According to DFT-r2SCAN, a C1 Mn4 Os2 Zn2(112) slab in P4/mmm has a surface formation energy of 2.02 J m⁻².
At the r2SCAN+U level, Cu1 O6 Ru2 in Immm shows a volume per atom of 10.9 Å³/atom.